SrIr (R-3m, no. 166) / r2SCAN+rVV10 / partial DOS of Sr 4d states at E_F per eV and Sr atom: 0.43 / partial DOS of Ir 5d states at E_F per eV and Ir atom: 0.78
LaY9In2 (P4/mmm, no. 123) / DFT-r2SCAN / partial DOS of La 5d states at E_F per eV and La atom: 0.65 / partial DOS of La 4f states at E_F per eV and La atom: 0.086 / partial DOS of Y 4d states at E_F per eV and Y atom: 0.77 / partial DOS of In 5s states at E_F per eV and In atom: 0.009 / partial DOS of In 5p states at E_F per eV and In atom: 0.23
CaIn2Ga4 (Cmcm, no. 63) / DFT-r2SCAN / partial DOS of Ca 3d states at E_F per eV and Ca atom: 0.41 / partial DOS of In 5s states at E_F per eV and In atom: 0.055 / partial DOS of In 5p states at E_F per eV and In atom: 0.20 / partial DOS of Ga 4s states at E_F per eV and Ga atom: 0.043 / partial DOS of Ga 4p states at E_F per eV and Ga atom: 0.19
Mg4Co2In5 (P2/m) / DFT-r2SCAN / partial DOS of Co 3d states at E_F per eV and Co atom: 0.62 / partial DOS of In 5s states at E_F per eV and In atom: 0.074 / partial DOS of In 5p states at E_F per eV and In atom: 0.41